Simulation summary

Formula & System & Theory & Remark & Result \\
\hline
bare Ge(111), with adatoms and rest atoms (2×2) & etch step CF3I(g) → CF3 (on 1 Ge) + I (on 1 Ge) (CF3I breaking its C-I bond), 1.66 nm² cell & HSE06-D3(BJ)//r2SCAN+rVV10 & not checked against measurements & E(TS) − E(adsorbed reactants) 0.63 eV; E(TS) − E(separated reactants) 0.13 eV; reverse barrier 2.40 eV \\
α-cristobalite SiO₂(101) at a hydroxyl coverage of 4.9 nm⁻² (one OH per silanol Si) & reaction O-AlMe(OiPr)* + H2O2 → O-Al(OMe)(OiPr)* + H2O (oxidant's insertion; following O-H* + AlMe2(OiPr) → O-AlMe(OiPr)* + CH4; the grafted Al is bonded to one O and one OH of the surface), 1.63 nm² cell & rev-vdW-DF2//r2SCAN+rVV10 & not checked against measurements & E(TS) − E(adsorbed reactants) 1.22 eV; ΔE‡ relative to separated reactants 0.41 eV; reverse activation energy from an intermediate 4.53 eV \\
β-Si3N4(0001) with 6.0 NH2 and 6.0 NH per nm² & reaction N-ZrCl3* + NH3 + NH3 → N-ZrCl2(NH2)* + NH3·HCl (co-reactant's ligand exchange; following N-H* + ZrCl4 → N-ZrCl3* + HCl; the grafted Zr is bonded to one N and three NH2 of the surface), 1.50 nm² cell & rev-vdW-DF2//r2SCAN+rVV10 & r2SCAN+rVV10 missed its lab check on barriers & highest minimum-to-saddle barrier 0.63 eV; apparent activation energy (TS relative to the separated reactants) -0.24 eV; reverse reaction barrier, largest minimum-to-saddle-point rise 0.43 eV \\
Si(111) with one Cl bonded to every outermost Si atom & etch step (*Si)3SiCl + H(g) → (*Si)2SiHCl + *Si• (H• breaking the Si-Si back bond), 1.15 nm² cell & rev-vdW-DF2//r2SCAN+rVV10 & r2SCAN+rVV10 missed its lab check on barriers; semilocal DFT tends to lower or remove radicals' barriers; the saddle may be that of another motion & forward activation barrier starting from the adsorbed reactant 0.21 eV; energy of the transition state relative to the isolated reactants 0.15 eV; reverse barrier 0.85 eV; overall activation energy, taken as the largest climb from any state to a later one 0.21 eV \\